According to hybrid DFT (HSE06), Na2SnTeO6 [R3] (uniaxial [0001] strain of +2%, laterally clamped) has a theoretical band gap of 4.4 eV.
According to DFT (PBEsol), Hf3Co6Al2In [Immm] has a ΔE_f of -0.5 eV per atom.
According to MACE-MPA-0 (machine-learned potential), B2PN [P-4m2] (remark: doubtful: it relaxed to a cell whose proportions differ from the given one's by over 8%) has a bulk modulus of 167 GPa.
According to DFT (r2SCAN), c-boron nitride (shear strain of +1.5% between the [110] and [001] directions) has a lowest ω_opt(Γ) (< 0 if imaginary) of 1019 1/cm, an average lattice thermal conductivity at 300 K of 807.4 W m-1 K-1 and an isotopically pure lattice thermal conductivity κ_pure at 300 K, averaged over x, y and z of 1805 W m-1 K-1. In the lab, unstrained BN (cubic, F-43m) shows a thermal conductivity of 6 W/(cm K) (polycrystal).
According to DFT (PBEsol), BaMgAg [P4/nmm] has an electron-phonon resistivity at 300 K of 36 uOhm cm.
According to MACE-MPA-0 (machine-learned potential), Ru2Ni [I4/mmm] has a Hill shear modulus of 130.8 GPa, a Hill-averaged Young's modulus of 334.4 GPa, an elastic stiffness coefficient c11 of 448.0 GPa, an elastic stiffness coefficient c12 of 124.9 GPa, an elastic stiffness coefficient c13 of 188.4 GPa and an elastic stiffness coefficient c33 of 359.8 GPa.
According to r2SCAN-L, NbAgRu [P63/mmc] (constrained to the NbCuAg lattice) has a density of states within about 0.2 eV of the Fermi energy of 1.133 states/eV per atom.
At the DFT (PBEsol) level, Zn2STe [P3m1] (+3% uniaxial strain along [11-20], other dimensions held) (remark: without LO-TO splitting) shows a highest-frequency Γ mode without LO–TO splitting of 315 1/cm.
At the r2SCAN+D3(BJ) level, Nb3SeS8 [C2/m] (remark: without LO-TO splitting) shows a highest-frequency Γ mode without LO–TO splitting of 375 1/cm.
According to hybrid DFT (HSE06), B3P2Sb [P3m1] (biaxially strained by +1% in the (0001) plane) has a volume of 14 Å³/atom.
According to PET-OMat-S (machine-learned potential), FeNiF6 [R-3] has an elastic stiffness coefficient c44 of 58.31 GPa, a Poisson's ratio from the Hill-averaged bulk and shear moduli of 0.152, a polycrystalline longitudinal sound velocity of 5.005 km s⁻¹, a polycrystalline shear wave velocity of 3.207 km s⁻¹ and an elastic Debye temperature θ_D of 452.8 K.
According to hybrid DFT (HSE06), BaCaCu2Ag2 [P-3m1] has a theoretical band gap of 0.0 eV.
According to DFT (r2SCAN), Cu2SiO3 [Imm2] has a density of states within about 0.2 eV of the Fermi energy of 0.246 states/eV per atom.
At the PET-MAD-S 1.6 (machine-learned potential) level, Al2B3N5 [I-4m2] (+2% biaxial strain in the (100) plane) shows a total energy per atom referenced to zero strain of 13.33 meV per atom and an average of the two in-plane principal stresses (tension taken as positive) of 13.75 GPa.
At the vdW-DF2 level, Ca3BiBrCl2 [P4/mmm] shows an elastic stiffness coefficient c13 of 11.06 GPa, an elastic stiffness coefficient c33 of 74.34 GPa, an elastic stiffness coefficient c44 of 14.37 GPa, a Poisson's ratio from the Hill-averaged bulk and shear moduli of 0.242, a polycrystalline longitudinal sound velocity of 4.099 km s⁻¹ and a polycrystalline shear wave velocity of 2.393 km s⁻¹.
At the DFT (LDA) level, 1T-hafnium(IV) selenide ((0001)-plane biaxial strain: +1.5%, cell clamped out of plane) shows a total energy per atom referenced to zero strain of 3.857 meV per atom and an average of the two in-plane principal stresses (tension taken as positive) of 2.143 GPa.